BN [F-43m], vanadium (V, which isn't a vacancy) on B's site, charge +1, spin 1/2, about D2d symmetry, nucleus: B with 4 N at 1.54 to 1.57 Å, 2.62 Å from the atom with the most spin, mean of 4 alike by PBEsol on HSE06 geometries (remark: not a gapped ground state in this method) -> isotropic ¹¹B hyperfine coupling a 2.51 MHz, axial ¹¹B hyperfine coupling b (A∥ = a + 2b) 1.28 MHz, quadrupole coupling eQVzz/h of ¹¹B 0.55 MHz, net spin on the atom (in its Voronoi cell) 0.002 electrons